DFT results

We ran r²SCAN on tetragonal Ta1 Ti2 Tl1 [P4/mmm] (spin polarisation off) and found that its ΔEf is 0.0 eV per atom.